Simulation summary

monoclinic Cd1 O2 Zn1 in Cm, monoclinic (ε_biax = -3% in the (001) plane) was studied in r²SCAN (remark: doubtful), where its energy difference ΔE with respect to the unstrained lattice equals 10.21 meV atom⁻¹.
Sn3Ge in P-4m2 (-1.6% biaxial strain in the (001) plane) was studied in PET-OMAD-S (machine-learned potential), where its energy difference ΔE with respect to the unstrained lattice equals 2.970 meV atom⁻¹ and its average in-plane stress (tensile positive) equals -0.925 GPa.
cubic VC (ε_biax = +1% in the (001) plane) was studied in GFN1-xTB (tight binding), where its energy difference ΔE with respect to the unstrained lattice equals 3.188 meV atom⁻¹ and its average in-plane stress (tensile positive) equals 4.290 GPa.
Within Stillinger-Weber (force field), HgZn3Te4 in P3m1 (+3% biaxial strain in the (11-20) plane) is found to have an energy difference ΔE with respect to the unstrained lattice of 12.27 meV atom⁻¹ and an average in-plane stress (tensile positive) of 2.150 GPa.
hexagonal Mo1 S1 Se1 in P-6m2, hexagonal (-2.4% (0001) biaxial strain, out-of-plane dimension fixed) was studied in PBE+D3(BJ), where its energy difference ΔE with respect to the unstrained lattice equals 18.46 meV atom⁻¹ and its average in-plane stress (tensile positive) equals -6.799 GPa.
Within GGA-PBEsol, monoclinic Al2 Ga1 N4 Sc1 in Pm, monoclinic (ε_biax = +3% in the (010) plane) is found to have an energy difference ΔE with respect to the unstrained lattice of 21.69 meV atom⁻¹ and an average in-plane stress (tensile positive) of 9.906 GPa.
CoNiGeSi in P21 (+1.5% biaxial strain in the (010) plane) was studied in MACE-MPA-0 (machine-learned potential), where its energy difference ΔE with respect to the unstrained lattice equals 4.042 meV atom⁻¹ and its average in-plane stress (tensile positive) equals 3.547 GPa.
orthorhombic Ag2 Co1 Cu1 in Ama2, orthorhombic (under uniaxial strain of +2% in the [010] direction) was studied in EAM (force field), where its energy difference ΔE with respect to the unstrained lattice equals 1.839 meV atom⁻¹ and its stress along the uniaxial loading direction (positive for tension) equals 1.979 GPa.
Within MACE-MPA-0 (machine-learned potential), tetragonal Cu2 In1 S4 Sc1 in I-4, tetragonal (ε_biax = +0.75% in the (100) plane) is found to have an energy difference ΔE with respect to the unstrained lattice of 0.326 meV atom⁻¹ and an average in-plane stress (tensile positive) of 0.319 GPa.
trigonal Si5 Sn1 in P3m1, trigonal (ε_biax = +0.5% in the (0001) plane) was studied in PET-MAD-S 1.6 (machine-learned potential), where its energy difference ΔE with respect to the unstrained lattice equals 0.573 meV atom⁻¹ and its average in-plane stress (tensile positive) equals 0.817 GPa.
Within Tersoff (force field), SiO2 in C2/c (-1.5% uniaxial strain along [010]) is found to have an energy difference ΔE with respect to the unstrained lattice of 0.746 meV atom⁻¹ and a stress along the uniaxial loading direction (positive for tension) of -0.990 GPa.
Within r²SCAN, orthorhombic C4 Ge1 Si5 in Imm2, orthorhombic (-2.25% (001) biaxial strain, out-of-plane dimension fixed) (remark: doubtful) is found to have an energy difference ΔE with respect to the unstrained lattice of 17.13 meV atom⁻¹.
tetragonal Al1 V2 in P42/mnm, tetragonal (ε_biax = -1.2% in the (001) plane) was studied in PET-OMat-S (machine-learned potential), where its energy difference ΔE with respect to the unstrained lattice equals 3.111 meV atom⁻¹ and its average in-plane stress (tensile positive) equals -2.960 GPa.
Within SevenNet-l3i5+D3(BJ) (machine-learned potential), monoclinic In1 N4 Sc3 in C2/m, monoclinic (ε_biax = +1.6% in the (100) plane) is found to have an energy difference ΔE with respect to the unstrained lattice of 7.276 meV atom⁻¹ and an average in-plane stress (tensile positive) of 6.128 GPa.
Zn2InAlO5 in P63/mmc (+2% biaxial strain in the (0001) plane) was studied in WC, where its energy difference ΔE with respect to the unstrained lattice equals 7.270 meV atom⁻¹ and its average in-plane stress (tensile positive) equals 4.976 GPa.
Within GGA-PBEsol, wurtzite AlSb (+2.4% (11-20) biaxial strain, out-of-plane dimension fixed) is found to have an energy difference ΔE with respect to the unstrained lattice of 12.87 meV atom⁻¹ and an average in-plane stress (tensile positive) of 2.805 GPa.